First-principles data

formula & system & functional & longest platinum-carbon bond length in the adsorbate [Å] & r$_{max}$(C–C), adsorbate-internal bonds [Å] \\
\hline
Pt(MeCp)(CH3)3 adsorbed on Si-terminated PtSi(011) (axes b < a < c) precovered with 3.8 N(CH3)2 per nm² & cell cross-section 1.58 nm^2 & rev-vdW-DF2 & 2.37 & 1.49 \\